Calculated properties

formula & space group & case & method & heat of solution of As [eV] & heat of solution of As at saturation [eV] & change of volume by one atom of As [Å³] \\
\hline
nickel silicide (NiSi) & Pmmn & dilute As impurity & r²SCAN & 1.09 & 1.18 & 4.1 \\
nickel palladium silicide (NiPdSi$_{2}$) & P2$_{1}$/m & dilute As impurity & r²SCAN & 0.49 & 0.65 & 4.1 \\
hafnium zirconium nitride (HfZr$_{5}$N$_{5}$) & C2/m & dilute As impurity & r²SCAN & 0.62 & 3.52 & 17.6 \\
orthorhombic Y$_{3}$Ge$_{5}$ & - & dilute As impurity & r²SCAN & -0.55 & 1.02 & 1.3 \\
Fe2Si3 & P-3m1 & dilute As solute & r²SCAN & 0.93 & 1.01 & 2.6 \\